Calculated properties

cubic BaSn(BO3)2 (Pa-3); r2SCAN+rVV10; shear modulus: 48.9 GPa; E-modulus: 130 GPa
cubic CeRu4P12 (Im-3); r2SCAN; shear modulus: 119 GPa; E-modulus: 292 GPa
triclinic Li3BP2O8 (P-1); r2SCAN; shear modulus: 37 GPa; E-modulus: 94 GPa
cubic ThFe4P12 (Im-3); r2SCAN; shear modulus: 151 GPa; E-modulus: 349 GPa
orthorhombic Ge2ON2 (Cmc2_1); r2SCAN; shear modulus: 66 GPa; E-modulus: 157 GPa
double perovskite Ba2MgUO6; r2SCAN; shear modulus: 62 GPa; E-modulus: 158 GPa
monoclinic LuIn5P6S24 (C2), no spin; r2SCAN+rVV10; shear modulus: 13.2 GPa; E-modulus: 34 GPa
cubic TbS (Fm-3m); r2SCAN; shear modulus: 48 GPa; E-modulus: 125 GPa
orthorhombic K2SiO3 (Cmcm); r2SCAN; shear modulus: 24.8 GPa; E-modulus: 64.2 GPa
LiAlH4 (Cmmm); r2SCAN; shear modulus: 31 GPa; E-modulus: 73 GPa
tetragonal SiS2 (I-42d); r2SCAN+rVV10; shear modulus: 22.9 GPa; E-modulus: 55.8 GPa
tetragonal NaLi2TaSe4 (I-42m); r2SCAN; shear modulus: 7.4 GPa; E-modulus: 20.1 GPa